Simulation summary

Compound, System, Functional, Remark, Result
pristine MgO (100) facet, "C atom (bonded to O and Mo; one of 5 alike) of intact adsorbed Mo(CO)6, coverage = 0.71/nm2", HSE06 ΔSCF on r2SCAN+rVV10 geometries, "not checked against measurements; a bond of the surface opens; less sure, as electrons probably drifted into a level that the hole pulls down", core-electron binding-energy shift of C 1s relative to C bonded to O and Mo in molybdenum hexacarbonyl vapour -2.31 eV
clean W(110), "C atom (bonded to 3 H and C) of intact adsorbed RuCpEt(CO)2, coverage = 0.88/nm2", PBEsol ΔSCF on r2SCAN+rVV10 geometries, not checked against measurements, "core-level C 1s binding-energy shift (relative to C bonded to 3 H and C in gaseous RuCpEt(CO)2, after adding the adsorbate-free surface's work function) -0.69 eV"
hydroxylated monoclinic ZrO2(-111) surface (4.5 bridging OH/nm²), "C atom (in C5H7O2; bonded to 3 H and C; one of 2 alike) of reacted acetylacetone (enol) (split into C5H7O2 (on Zr) and H (on O)), coverage = 0.75/nm2", r2SCAN ΔSCF on r2SCAN+rVV10 geometries, not checked against measurements; other products may be lower, "C 1s core-level shift relative to C bonded to 3 H and C in gas-phase Hacac, averaged over 2 such atoms -1.20 eV; initial-state part of the C 1s shift (relative to C bonded to 3 H and C in gaseous Hacac, a mean over 2 such atoms) 0.16 eV; final-state (screening) part of the C 1s shift (relative to C bonded to 3 H and C in gaseous Hacac, a mean over 2 such atoms) -1.36 eV"
Ir(111)-(2×2) with 0.25 ML of O in fcc sites, "C atom (bonded to 2 H and 2 C) of intact adsorbed EtCOOH, coverage = 0.98/nm2", r2SCAN ΔSCF on r2SCAN+rVV10 geometries, "not checked against measurements; at best metastable, as a reacted form is lower; the hole is probably overscreened in this small cell", "core-level C 1s binding-energy shift (relative to C bonded to 2 H and 2 C in gaseous EtCOOH, after adding the adsorbate-free surface's work function) -0.35 eV; final-state (screening) part of the C 1s shift (relative to C bonded to 2 H and 2 C in gaseous EtCOOH, after adding the adsorbate-free surface's work function) -1.53 eV"
"hydroxylated wurtzite ZnO(0001), with 5.6 bridging OH per nm²", "C atom (in C2H5Zn; bonded to 3 H and C) of reacted ZnEt2 (split into C2H5Zn (on O) and C2H5 (on Zn)), coverage 0.92 per nm²", PBEsol ΔSCF on r2SCAN+rVV10 geometries, not checked against measurements; the slab has an unscreened polarization field; other products may be lower, ΔEB(C 1s) versus C bonded to 3 H and C in ZnEt2 vapour -2.23 eV
"bare Ge(100), with buckled dimers (p(2×2))", "C atom (bonded to 2 H and C, and to Ge of the surface; one of 2 alike) of intact adsorbed C2H4, coverage 0.78 per nm²", HSE06 ΔSCF on r2SCAN+rVV10 geometries, not checked against measurements, C 1s binding energy shift relative to C bonded to 2 H and C in gas-phase C2H4 -2.31 eV
hydroxylated monoclinic HfO2(001) surface (7.6 bridging OH/nm²), "C atom (in C4HF6; bonded to 2 F and C) of reacted hexafluorobutadiene (turned into C4HF6 (with H from the slab, on Hf and O)), coverage = 0.95/nm2", r2SCAN ΔSCF on r2SCAN+rVV10 geometries, "not checked against measurements; other products may be lower; less sure, as electrons probably drifted into a level that the hole pulls down", "C 1s binding energy shift relative to C bonded to 2 F and C in gas-phase C4F6 -0.68 eV; relaxation contribution to the C 1s chemical shift, referenced to carbon bonded to 2 F and one C in the free C4F6 molecule -0.90 eV"
bare β-Si3N4(0001), "C atom (in C5H16NSi2; bonded to 3 H and Si; one of 5 alike) of reacted SiMe3(NHSiMe3) (split into C5H16NSi2 (on N and Si) and CH3 (on Si)), coverage 0.67 per nm²", r2SCAN ΔSCF on r2SCAN+rVV10 geometries, "not checked against measurements; the surface is metastable, as it has a lower form; other products may be lower", core-level C 1s binding-energy shift (relative to C bonded to 3 H and Si in gaseous SiMe3(NHSiMe3)) 0.36 eV; initial-state part of the C 1s shift (relative to C bonded to 3 H and Si in gaseous SiMe3(NHSiMe3)) 1.45 eV; final-state (screening) part of the C 1s shift (relative to C bonded to 3 H and Si in gaseous SiMe3(NHSiMe3)) -1.09 eV
clean Si0.5Ge0.5(100)-p(2×2) with buckled dimers, "C atom (bonded to 3 H and Si; one of 2 alike) of intact adsorbed SiMe2(NMe2)2, coverage = 0.82/nm2", PBEsol ΔSCF on r2SCAN+rVV10 geometries, "not checked against measurements; one random arrangement of the alloy; at best metastable, as a reacted form is lower", C 1s BE shift referenced to C attached to 3 H and one Si in BDMADMS vapor -0.21 eV
α-cristobalite SiO2(101) with 4.9 single silanols per nm², "C atom (in C4H10AlO3; bonded to 3 H and C) of the adsorbed product of the step O-AlEt2* + O3 → O-AlEt(CH2CH2-OOOH)* (earlier: AlEt3 monomer binds at O-H and loses Et as C2H6), coverage 0.61 per nm²", HSE06 ΔSCF on r2SCAN+rVV10 geometries, not checked against measurements; the product may have lower forms, C 1s CLS (zero at C attached to 3 H and C in gas-phase AlEt3) -0.29 eV
"(2×2)-O/Ru(0001) (0.25 ML, hcp hollow)", "C atom (in C6H18N3Si; bonded to 3 H and N; one of 6 alike) of reacted SiH(NMe2)3 (split into C6H18N3Si (on O) and H (on Ru)), coverage = 0.99/nm2", RPBE ΔSCF on r2SCAN+rVV10 geometries, not checked against measurements; other products may be lower; the hole is probably overscreened in this small cell, ΔBE(C 1s) vs. C bonded to 3 H and N in SiH(NMe2)3(g) (adsorbate-free surface work function added) 0.19 eV
clean hexagonal La2O3(0001), "C atom (in C3H9Si; bonded to 3 H and Si; one of 3 alike) of reacted SiHMe3 (split into C3H9Si (on O) and H (on La)), coverage = 0.83/nm2", PBEsol ΔSCF on r2SCAN+rVV10 geometries, "not checked against measurements; other products may be lower; a little less sure, as it converged slowly", core-level C 1s binding-energy shift (relative to C bonded to 3 H and Si in gaseous SiHMe3) -1.08 eV
"Al2O3 (amorphous, 7.2 surface OH per nm²)", "C atom (in C16H41HfN4; bonded to 2 H, N and C; C-N 1.47 Å, C-C 1.53 Å) of reacted Hf(NEt2)4 (turned into C16H41HfN4 (with H from the slab, on O)), coverage = 0.45/nm2", r2SCAN ΔSCF on r2SCAN+rVV10 geometries, "not checked against measurements; one small patch, and a learned potential made the glass; the surface is metastable, as it has a lower form; other products may be lower", "core-level C 1s binding-energy shift (relative to C bonded to 2 H, N and C in gaseous Hf(NEt2)4, a mean over 8 such atoms) -0.59 eV; initial-state part of the C 1s shift (relative to C bonded to 2 H, N and C in gaseous Hf(NEt2)4, a mean over 8 such atoms) -0.12 eV; final-state (screening) part of the C 1s shift (relative to C bonded to 2 H, N and C in gaseous Hf(NEt2)4, a mean over 8 such atoms) -0.47 eV"
clean Co(0001), "C atom (bonded to H and 2 N; C-N 1.32 to 1.34 Å) of intact adsorbed 1,2,4-triazole, coverage = 1.19/nm2", PBEsol ΔSCF on r2SCAN+rVV10 geometries, "not checked against measurements; a charge-transfer final state, so the main line may lie higher", "core-level C 1s binding-energy shift (relative to C bonded to H and 2 N in gaseous triazole, 1.32 and 1.34 Å from its heavy neighbours, after adding the adsorbate-free surface's work function) -1.38 eV"
SiO2 film on (1-100)-oriented 4H-SiC, C atom (bonded to 4 Si at 1.84 to 1.93 Å; 2.1 Å from the defect's centre; 2.9 Å into the 4H-SiC from the interface) at interstitial H (charge -1; 1.7 Å into the 4H-SiC from the interface) in a stack, r2SCAN ΔSCF on HSE06 geometries, atoms' shifts narrowly missed their lab check; one small model of the interface, C 1s core-level shift relative to the same atom in the defect-free structure -0.65 eV
clean Cu(100), "C atom (bonded to 3 C) of intact adsorbed Ru(EtCp)2, coverage = 0.99/nm2", r2SCAN ΔSCF on r2SCAN+rVV10 geometries, "not checked against measurements; partly dissociated, with a bond stretched by over 18%", "core-level C 1s binding-energy shift (relative to C bonded to 3 C and Ru in gaseous Ru(EtCp)2, after adding the adsorbate-free surface's work function) -0.83 eV; initial-state part of the C 1s shift (relative to C bonded to 3 C and Ru in gaseous Ru(EtCp)2, after adding the adsorbate-free surface's work function) 1.46 eV; final-state (screening) part of the C 1s shift (relative to C bonded to 3 C and Ru in gaseous Ru(EtCp)2, after adding the adsorbate-free surface's work function) -2.29 eV"